First-principles data

Crystal; Space group; Functional; Stiffness matrix element C33 [GPa]; Stiffness matrix element C44 [GPa]; Stiffness matrix element C66 [GPa]; lab value
CoP; Pnma; MS2; 314; 104; 127; -
AlB2-type hafnium diboride; P6/mmm, #191; B3LYP; 445; 250; 265; -
rock salt NaCl; -; revTPSS; 51.5; 12.3; 12.3; C44 = 12.9 GPa (single crystal, 298 K), C66 = 12.8 GPa (single crystal)
rock-salt ZrC; Fm-3m; rVV10; 445; 148; 148; C44 = 160 GPa (rock salt (B1))